rhombohedral Rb3KV4F24 (#148) by HSE06 → calculated band gap 5.10 eV
tetragonal NaBaZrSbO6 (#131) by HSE06 → calculated band gap 5.07 eV